Simulation summary

1. Np3Tl3GeS8 [R-3m, no. 166]: r²SCAN+rVV10 average volume per atom 27.4 Å3/atom